Simulation summary

crystal & symmetry & case & method & remark & result \\
\hline
FePt$_2$Ni$_6$ & C2/m & (001) facet, 21.6 Å film & HSE06 & doubtful: the cells may be in different spin or electronic states, so their differences needn't come from the stated change & electronic density of states near the Fermi level (within about 0.2 eV) 0.239 states/eV per atom; spin polarization P close to the Fermi level 4.37 %; maximum atom-resolved spin moment 3.436 Bohr magnetons \\
HfNb$_2$Mo$_8$ & C2/m & (100) facet, 7.8 Å film & HSE06 & - & electronic density of states near the Fermi level (within about 0.2 eV) 0.708 states/eV per atom \\